DFT results

[PET-OMat-S (machine-learned potential)] Ta2CoCu (Amm2) (remark: doubtful: it relaxed to a cell whose proportions differ from the given one's by over 8%; without LO-TO splitting): highest-frequency Γ mode without LO–TO splitting = 248 cm⁻¹
[GGA-PBEsol] BrCl2K3 (P-3m1) (remark: without LO-TO splitting): highest-frequency Γ mode without LO–TO splitting = 130 cm⁻¹